Calculated properties

Within rev-vdW-DF2, an adlayer of chd on Al/Ru-terminated RuAl(110) (1.01 nm² cell, chd: 1,3-cyclohexadiene) is found to have a work function (3.9 per nm²) of 3.46 eV and a mean Bader charge per adsorbate (3.9 per nm²) of -0.56 e.